{"formula": "HfTa₃C₄", "sg": "Pm3̄m, cubic", "case": "point defect P_C (next to 2 Hf and 4 Ta), 1 in 16", "xc": "r2SCAN", "a [Å]": 4.543, "mean distance between the dopant and its 6 nearest neighbours [Å]": 2.422, "ΔV_atom/V_atom [%]": 2.857}
{"formula": "Ta2NbC3", "sg": "P-3m1", "case": "N substituting for C (next to 3 Nb and 3 Ta), 1 in 12", "xc": "r2SCAN", "a [Å]": 3.160, "cell parameter along the c axis [Å]": 7.740, "mean distance between the dopant and its 6 nearest neighbours [Å]": 2.284, "ΔV_atom/V_atom [%]": -0.264}
{"formula": "ZnTiO₂Cl₂", "case": "two-dimensional crystal", "xc": "PBE", "a [Å]": 3.368, "length of lattice vector b [Å]": 3.737, "z_max − z_min of the atomic positions [Å]": 5.420}
{"formula": "antimony trisulfide", "case": "two-dimensional crystal, under -0.5% of biaxial strain in its plane", "xc": "PBEsol", "a [Å]": 3.844, "z_max − z_min of the atomic positions [Å]": 6.499}
{"formula": "CaFCl", "sg": "Pmmn, orthorhombic", "case": "under +1.2% of biaxial strain in the (100) plane", "xc": "PBE", "a [Å]": 3.878, "length of lattice vector b [Å]": 3.952, "cell parameter along the c axis [Å]": 7.042}
{"formula": "lithium indium oxide", "sg": "R3̄m, rhombohedral", "case": "point defect As_O, 1 in 14", "xc": "PBEsol", "a [Å]": 3.237, "cell parameter along the c axis [Å]": 15.41, "mean distance between the dopant and its 6 nearest neighbours [Å]": 2.609, "ΔV_atom/V_atom [%]": 7.080}
{"formula": "TaTiNb₂C₂", "sg": "P3m1, trigonal", "case": "point defect W_Ti (site 1 of 2), 16.7% W", "xc": "PBE", "a [Å]": 3.109, "cell parameter along the c axis [Å]": 19.79, "mean distance between the dopant and its 3 nearest neighbours [Å]": 2.121, "ΔV_atom/V_atom [%]": -0.256}
{"formula": "Rb₂Sc₂Bi₂S", "sg": "I4/mmm, tetragonal", "case": "point defect Sb_Bi, 1 in 10", "xc": "PBE", "a [Å]": 4.996, "cell parameter along the c axis [Å]": 18.97, "mean distance between the dopant and its 4 nearest neighbours [Å]": 3.111, "ΔV_atom/V_atom [%]": -0.355}
{"formula": "vanadium(III) oxychloride", "sg": "Pmmn, orthorhombic", "case": "point defect Se_Cl, under +1.5% of biaxial strain in the (001) plane, 12.5% Se", "xc": "rVV10", "a [Å]": 3.429, "length of lattice vector b [Å]": 3.790, "cell parameter along the c axis [Å]": 7.753, "mean distance between the dopant and its 2 nearest neighbours [Å]": 2.364, "ΔV_atom/V_atom [%]": 0.748}
{"formula": "ordered Hf₀.₅Zr₀.₅NCl", "case": "point defect Se_Cl (next to 3 Hf and 3 N) in a sheet, 1 in 8", "xc": "PBEsol", "a [Å]": 3.571, "z_max − z_min of the atomic positions [Å]": 6.317, "mean distance between the dopant and its 6 nearest neighbours [Å]": 2.969, "change in the in-plane area per atom [%]": 0.058}
{"formula": "Ni₃Sn₃Bi", "sg": "Cm, monoclinic", "case": "point defect Cu_Ni (next to 1 Bi, 3 Ni and 6 Sn), 16.7% Cu", "xc": "r2SCAN", "a [Å]": 12.40, "length of lattice vector b [Å]": 4.112, "cell parameter along the c axis [Å]": 5.327, "mean distance between the dopant and its 10 nearest neighbours [Å]": 2.734, "ΔV_atom/V_atom [%]": 1.599}
{"formula": "SnSSe", "sg": "P3̄m1, trigonal", "case": "point defect Cl_Se, under -0.8% of biaxial strain in the (0001) plane (on the ordered crystal's own axes), 1 in 8", "xc": "PBE+D3(BJ)", "a [Å]": 3.725, "cell parameter along the c axis [Å]": 11.97, "mean distance between the dopant and its 3 nearest neighbours [Å]": 2.768, "ΔV_atom/V_atom [%]": 0.548}